{"compound": "Li2Ni3SiO6", "space_group": "C2/m, #12", "method": "r²SCAN", "maximum atomic magnetic moment μ_max [μB]": 1.60, "magnetisation μ0M [T]": 0.00, "energy gain of the FM state over the most stable alternative spin configuration [meV per magnetic atom]": -64.8}
{"compound": "normal spinel Mg2SnO4", "space_group": "Fd-3m, #227", "system": "temperature: 300", "method": "r²SCAN", "lattice thermal conductivity along the most conductive direction at 300 K (BTE, r2SCAN) [W m-1 K-1]": 28.17, "lattice contribution to the thermal conductivity at 300 K (directional average, single isotope per element, r2SCAN + BTE) [W m-1 K-1]": 29.44, "fractional four-phonon contribution to the inverse lifetime of heat-carrying phonons at 300 K from Boltzmann transport theory at the r2SCAN level [%]": 3.0, "phonon mean free path at which the normalized cumulative κL reaches 0.5 (BTE with r2SCAN, T = 300 K) [nm]": 139.7, "r2SCAN phonon thermal conductivity in the a direction at 300 K from Boltzmann transport theory [W m-1 K-1]": 28.17, "κL along b at 300 K (r2SCAN, phonon BTE) [W m-1 K-1]": 28.17}
{"compound": "Li7Si2", "space_group": "P-3m1", "system": "(01-11) surface", "method": "r²SCAN", "remark": "perhaps lowered by a distortion", "γ_surf [J m⁻²]": 0.69}
{"compound": "Ta4C3Se2", "space_group": "P-3m1, #164", "method": "Meep, on r²SCAN+D4", "wire grid polarizer contrast ratio at 248 nm [dB]": 41.3, "wire-grid transmittance T at λ = 248 nm [%]": 42}
{"compound": "NaSbTeO6", "space_group": "Pnn2", "method": "HSE06", "calculated Eg [eV]": 3.51}
{"compound": "W3B2C2 (20-21)", "space_group": "P63/mmc, #194", "method": "r²SCAN", "γ_surf [J m⁻²]": 3.78}
{"compound": "Tl2CaTe2", "space_group": "R-3m, #166", "system": "temperature: 600, bands: hse06, carriers: holes, doping: 19", "method": "strained cells' levels (r²SCAN, without spin-orbit coupling)", "hole deformation potential [eV]": 2.7}
{"compound": "Co4Si7P", "space_group": "P-43m", "method": "r²SCAN", "modulus of rigidity (G) [GPa]": 77, "Young modulus [GPa]": 204}
{"compound": "Hf3Al3C5", "space_group": "R3m", "system": "spin-orbit: if heavy", "method": "the Boltzmann equation for a metal (r²SCAN, scaled by Ziman's formula, with PBEsol's spin-orbit correction)", "ρph(77 K) from Ziman's formula (r2SCAN, with any SOC correction) [μΩ cm]": 2.26}
{"compound": "Zn(OH)2·H2O", "space_group": "P1", "method": "r²SCAN", "largest squared coupling factor of the longitudinal thickness mode [%]": 12.8, "maximum longitudinal piezoelectric strain coefficient [pC/N]": 15.7, "maximum longitudinal piezoelectric stress coefficient [C/m2]": 0.53, "max. clamped-film piezoelectric constant e31,f [C/m2]": 0.31, "g33,max [mV m/N]": 303.4, "maximum energy harvesting figure of merit e31,f²/ε [GPa]": 1.8}
{"compound": "LaPa7O19", "space_group": "R3m", "method": "HSEsol", "calculated lowest direct bandgap [eV]": 3.66, "crystal density [g/cm^3]": 9.51, "energy relative to competing phases [meV/atom]": 16}
{"compound": "KTlIn2TeSe3", "space_group": "C2/c, #15", "method": "r²SCAN+rVV10", "total magnetic moment per atom [μ_B/atom]": 0.00}
{"compound": "Na4CoGa3O8", "space_group": "R-3m, #166", "method": "r²SCAN+rVV10", "modulus of rigidity (G) [GPa]": 94, "Young modulus [GPa]": 232}
{"compound": "KNbO2F2", "space_group": "Pbcm", "method": "r²SCANh", "heat of formation [eV atom⁻¹]": -3.13}
{"compound": "K2NiTe2", "space_group": "Immm", "method": "r²SCAN+rVV10", "calculated Eg [eV]": 0.61}
{"compound": "Sc2VB4N", "space_group": "R-3m", "method": "r²SCAN", "bulk modulus K [GPa]": 228}